Simulation summary

Compound & Space group & Case & Theory & Remark & Result \\
\hline
L10 AuCu & - & - & revTPSS & - & DOS near EF (about ±0.2 eV) 0.277 states/eV per atom \\
MgNSc3 & Pm-3m, no. 221 & - & SCAN & - & DOS near EF (about ±0.2 eV) 0.938 states/eV per atom \\
AgCu3Pt & R3m, no. 160 & on the lattice of NiAgCu3 & DFT-LDA & - & DOS near EF (about ±0.2 eV) 0.307 states/eV per atom \\
TiNbRu2 & Cmcm & - & HISS & doubtful: the average over energy may be far from the value at the Fermi level itself, and can even change the other way & DOS near EF (about ±0.2 eV) 0.406 states/eV per atom \\
B11 TiAg & P4/nmm & +1.2% shear strain between [100] and [001] & OFR2 & - & DOS near EF (about ±0.2 eV) 0.422 states/eV per atom; ⟨vF⟩ 4.267 10⁵ m/s; strain energy per atom 0.515 meV atom⁻¹; shear stress 0.821 GPa \\
MgAgZn2 & I4/mmm & - & WC+SOC & - & DOS near EF (about ±0.2 eV) 0.260 states/eV per atom; ⟨vF⟩ 10.36 10⁵ m/s \\
AlBaMgSn2 & I-4m2, no. 119 & +1.5% shear strain between [001] and [100] & DFT (PBEsol) & - & DOS near EF (about ±0.2 eV) 0.398 states/eV per atom; strain energy per atom 0.339 meV atom⁻¹; shear stress 0.245 GPa \\
BLuPtRh2 & P4/mmm, no. 123 & - & OFR2 & - & DOS near EF (about ±0.2 eV) 0.056 states/eV per atom \\